DFT results

1. wurtzite AlN (P63mc), Ir on Al's site, charge 0, spin 1, about C3v symmetry, nucleus: Al with 4 N at 1.88 to 1.91 Å, 2.96 Å from the atom with the most spin, mean of 3 alike: HSE06 hybrid DFT (remark: the isotropic part lacks core polarization) smallest-magnitude principal value of the ²⁷Al hyperfine tensor -1.12 MHz, principal ²⁷Al hyperfine coupling of second-largest magnitude -2.93 MHz, largest-magnitude principal value of the ²⁷Al hyperfine tensor -2.98 MHz
2. alpha-quartz SiO2 (P3221), Al on Si's site next to Hf on Si's site, charge 0, spin 1/2, about C1 symmetry, nucleus: Al with 4 O at 1.68 to 1.79 Å, part of the defect, 1.79 Å from the atom with the most spin: HSE06 hybrid DFT (remark: HSE06, which gave the structure, may spread the hole too far; the isotropic part lacks core polarization) smallest-magnitude principal value of the ²⁷Al hyperfine tensor -26.8 MHz, principal ²⁷Al hyperfine coupling of second-largest magnitude -28.6 MHz, largest-magnitude principal value of the ²⁷Al hyperfine tensor -29.1 MHz
3. theta-Al₂O₃, Mg incorporated on the Al sublattice next to Ga incorporated on the Al sublattice, charge +1, spin 1, on the Al site with 4 O at a mean 1.77 Å and the Al site with 6 O at a mean 1.93 Å, about C1 symmetry, nucleus: Al with 4 O at 1.73 to 1.83 Å, 1.83 Å from the atom with the most spin: HSE06 hybrid DFT (remark: the isotropic part lacks core polarization) smallest-magnitude principal value of the ²⁷Al hyperfine tensor -10.0 MHz, principal ²⁷Al hyperfine coupling of second-largest magnitude -11.7 MHz, largest-magnitude principal value of the ²⁷Al hyperfine tensor -12.1 MHz
4. HfSiO4 (I41/amd), Al on Si's site next to F on O's site, charge +1, spin 1/2, about C1 symmetry, nucleus: Al with 3 O at 1.68 to 1.79 Å and 1 F at 1.73 Å, part of the defect, 1.79 Å from the atom with the most spin: HSE06 hybrid DFT (remark: the isotropic part lacks core polarization) smallest-magnitude principal value of the ²⁷Al hyperfine tensor -20.4 MHz, principal ²⁷Al hyperfine coupling of second-largest magnitude -24.3 MHz, largest-magnitude principal value of the ²⁷Al hyperfine tensor -25.0 MHz